F_O defect in amorphous InGaZnO4 with a low mass density of 5.53 g cm⁻³, fourfold O site in the pristine host, with Ga at 1.90 Å, Zn at 2.02 and 2.12 Å, and In at 2.11 Å / DFT-HSE06 (remark: a learned potential made the glass; not checked against measurements; one site in one model; one of its charges may have a lower form; the ion has left its site, so it's more like an interstitial near a neutral vacancy; it settled at another place or with other bonds; includes a lasting rearrangement of the glass) / charge-state transition level (+/−) under the CBM -0.51 eV
one H sitting in an O vacancy of amorphous In-Sn oxide having In:Sn = 5:1, per-site values, averaged / DFT-HSE06 (remark: a learned potential made the glass; not checked against measurements; the RPA puts such levels lower in energy; some of its traps are shallow in r2SCAN, and may ionise in a larger cell; leaves out sites that trap nothing; at some sites another trap is over 1 eV lower) / charge-state transition level (+/−) under the CBM -1.24 eV / position of the +1/-1 charge-state transition below the conduction band bottom, once each charge state has taken any downhill hop -1.44 eV
oxygen interstitial (O_i) in amorphous Ga-Zn oxide with Ga:Zn = 1:2, site stable as a peroxide at charge 0, O coordinated by Ga (1.94 Å) and Ga (1.94 Å), its partner O by Zn (2.05 Å) and Zn (2.06 Å) / DFT-r2SCAN (remark: a learned potential made the glass; not checked against measurements, and a related check on crystals missed; a single hole may be bound too weakly; one site in one model; the holes would rather be in the valence band) / charge-state transition level (0/−) under the CBM 1.61 eV / charge-state transition level (0/−) referenced to the VBM -0.03 eV
chlorine incorporated in place of oxygen in an amorphous Ga-Zn-O network (Ga-to-Zn ratio of 1 to 1), O site, d(Ga–O) = 1.84, 1.86 Å and d(Zn–O) = 1.94 Å in the defect-free cell / DFT-r2SCAN (remark: a learned potential made the glass; not checked against measurements; one site in one model; one of its charges may have a lower form; includes a lasting rearrangement of the glass) / charge-state transition level (+/−) under the CBM -0.54 eV
interstitial H in amorphous In-Al-Zn oxide (In:Al:Zn = 3:1:2), 154-atom sample no. 1 / HISS (remark: a learned potential made the glass; not checked against measurements) / level depth E_C − ε(+1/-1) with each charge at its own most stable site (charge -1 limited to the hydride form) -0.46 eV / E_C − ε(+1/-1) with each charge state at its lowest-energy site -0.24 eV
chlorine substituting for oxygen in amorphous indium gallium zinc oxide (In:Ga:Zn = 5:1:6), O site with Ga–O = 1.87 Å and Zn–O = 2.02, 2.10, 2.14 Å before defect formation / DFT-r2SCAN (remark: a learned potential made the glass; not checked against measurements; one site in one model; one of its charges may have a lower form; may include the glass's own relaxation; includes a lasting rearrangement of the glass; in a larger cell the conduction band may take its electrons) / charge-state transition level (+/−) under the CBM -1.21 eV
interstitial H in amorphous In2O3 (in cells of 150 atoms), independent structural model 3 with 150 atoms / HSE06 (relaxed in HSE06) (remark: a learned potential made the glass; not checked against measurements; the RPA puts such levels lower in energy) / level depth E_C − ε(+1/-1) with each charge at its own most stable site (charge -1 limited to the hydride form) -1.55 eV / E_C − ε(+1/-1) with each charge state at its lowest-energy site -1.49 eV
hydrogen interstitial (H_i) in amorphous Sn-Zn oxide with Sn:Zn = 1:2, independent structural model 2 with 154 atoms / HISS (remark: a learned potential made the glass; not checked against measurements; corrected for the glass's own relaxation) / level depth E_C − ε(+1/-1) with each charge at its own most stable site (charge -1 limited to the hydride form) -0.46 eV / E_C − ε(+1/-1) with each charge state at its lowest-energy site -0.14 eV
interstitial O in amorphous In-Ga oxide (In:Ga = 3:1), at a site where it rests at charge 0 as a peroxide ion, with O bonded to In at 2.16 Å, In at 2.25 Å, In at 2.45 Å, and O bonded to Ga at 2.01 Å, In at 2.10 Å / DFT-r2SCAN (remark: a learned potential made the glass; not checked against measurements, and a related check on crystals missed; a single hole may be bound too weakly; one site in one model; a lower form of another sort isn't counted) / charge-state transition level (−/2−) under the CBM 1.15 eV / charge-state transition level (−/2−) referenced to the VBM 0.12 eV
hydrogen interstitial (H_i) in amorphous In-Ge oxide with In:Ge = 5:1, per-site values, averaged / DD-PBE0 (remark: a learned potential made the glass; not checked against measurements) / energy below the CB edge at which the +1 and -1 charge states have equal formation energies (only the hydride counted for -1) -0.97 eV
ordered Sc0.125Al0.875N [Cm, monoclinic], substitutional Mo impurity at the Sc site, alloy with ordered site occupancies / DFT-HSE06 (remark: less sure for a partly filled d or f shell; a charge may not be stable; the host's gap may be too narrow) / charge-state transition level (−/2−) under the CBM 0.19 eV
missing oxygen atom in amorphous In-Sc oxide with an In-to-Sc atomic ratio of 5:1, per-site values, averaged / HSE06 (relaxed in HSE06) (remark: a learned potential made the glass; not checked against measurements; the RPA puts such levels lower in energy; leaves out sites that trap nothing; at some sites another trap is over 1 eV lower) / charge-state transition level (2+/0) under the CBM -0.38 eV / position of the +2/0 charge-state transition below the conduction band bottom, once each charge state has taken any downhill hop -0.54 eV / +2/0 charge transition level below the conduction-band edge, without any site change between charge states -0.09 eV
hydrogen interstitial (H_i) in amorphous In-Hf oxide with In:Hf = 5:1, independent structural model 5 with 155 atoms / DFT-HSE06 (remark: a learned potential made the glass; not checked against measurements; the RPA puts such levels lower in energy) / level depth E_C − ε(+1/-1) with each charge at its own most stable site (charge -1 limited to the hydride form) -0.86 eV / E_C − ε(+1/-1) with each charge state at its lowest-energy site -0.62 eV
tetragonal BaTiO3 [P4mm], Zr on Ba's site / DFT-HSE06 (remark: the perfect host is probably unstable at 0 K; less sure for a partly filled d or f shell; the host's gap is unsure) / charge-state transition level (2+/+) under the CBM 0.06 eV
hydrogen interstitial (H_i) in amorphous In-Sn oxide with In:Sn = 9:1, independent structural model 1 with 153 atoms / DD-PBE0 (remark: a learned potential made the glass; not checked against measurements) / level depth E_C − ε(+1/-1) with each charge at its own most stable site (charge -1 limited to the hydride form) -1.37 eV / E_C − ε(+1/-1) with each charge state at its lowest-energy site -0.96 eV
oxygen interstitial (O_i) in amorphous In-Zn oxide with In:Zn = 1:5, site stable as a peroxide at charge 0, O coordinated by In (2.16 Å) and In (2.21 Å), its partner O by Zn (1.97 Å) and Zn (2.00 Å) / HISS (remark: a learned potential made the glass; not checked against measurements, and a related check on crystals missed; one site in one model; includes a lasting rearrangement of the glass) / charge-state transition level (0/2−) under the CBM 1.32 eV
O on N's site beside O on N's site in free-standing monolayer h-BN / r2SCAN+rVV10 (remark: the conduction band edge is a weakly bound state; such values missed their lab check) / charge-state transition level (2+/+) under the CBM 4.89 eV / charge-state transition level (+/0) under the CBM 3.24 eV / charge-state transition level (0/−) under the CBM 0.30 eV
(O2)_i in amorphous In–Ga–Zn–O (In:Ga:Zn = 1:1:2), adjacent to a void, where the charge 0 state is a triplet O2 molecule with no metal bound to either O / DFT-HSE06 (remark: a learned potential made the glass; not checked against measurements, and a related check on crystals missed; one site in one model; includes a lasting rearrangement of the glass) / charge-state transition level (−/2−) under the CBM 0.50 eV
interstitial H in amorphous In-W-Zn oxide (In:W:Zn = 3:1:2), mean over sites / DD-PBE0 (remark: a learned potential made the glass; not checked against measurements; single trapped electrons weren't searched, and may be lower in hybrids) / charge-state transition level (+/−) under the CBM 0.30 eV / position of the +1/-1 charge-state transition below the conduction band bottom, once each charge state has taken any downhill hop 0.31 eV / energy below the CB edge at which the +1 and -1 charge states have equal formation energies (only the hydride counted for -1) -0.01 eV
fluorine substituting for oxygen in amorphous indium gallium zinc oxide (In:Ga:Zn = 2:2:1), in place of an O atom that had three In nearest neighbors at 2.05, 2.13 and 2.16 Å / DFT-HSE06 (remark: a learned potential made the glass; not checked against measurements; one site in one model; includes a lasting rearrangement of the glass) / charge-state transition level (+/−) under the CBM -0.25 eV
N on O's site in amorphous In-Zn oxide (In:Zn = 5:1), at an O site originally bonded to In at 2.05 Å, In at 2.09 Å, In at 2.09 Å / DFT-HSE06 (remark: a learned potential made the glass; not checked against measurements, and a related check on crystals missed; a single hole may be bound too weakly; one site in one model; may include the glass's own relaxation; includes a lasting rearrangement of the glass) / charge-state transition level (+/0) under the CBM -0.04 eV / charge-state transition level (0/−) under the CBM 0.70 eV / charge-state transition level (+/0) referenced to the VBM 1.79 eV / charge-state transition level (0/−) referenced to the VBM 1.06 eV
hydrogen interstitial (H_i) in amorphous In-W oxide with In:W = 14:1, independent structural model 5 with 156 atoms / DFT-HSE06 (remark: a learned potential made the glass; not checked against measurements; the RPA puts such levels lower in energy) / level depth E_C − ε(+1/-1) with each charge at its own most stable site (charge -1 limited to the hydride form) -1.28 eV / E_C − ε(+1/-1) with each charge state at its lowest-energy site -0.85 eV
N on O's site in amorphous In-Ga-Zn oxide (In:Ga:Zn = 1:1:4), at an O site originally bonded to Ga at 1.83 Å, Zn at 1.98 Å, In at 2.05 Å / DFT-HSE06 (remark: a learned potential made the glass; not checked against measurements, and a related check on crystals missed; the RPA puts such levels lower in energy; one site in one model; includes a lasting rearrangement of the glass) / charge-state transition level (+/−) under the CBM 0.30 eV
ordered Ge0.25Si0.75 [P-4m2, tetragonal], Mg at an interstitial site, alloy with ordered site occupancies / DD-RSH-CAM (remark: a lower state may be missing; a less sure level; may be too deep; this method missed its lab check) / charge-state transition level (2+/+) under the CBM 0.23 eV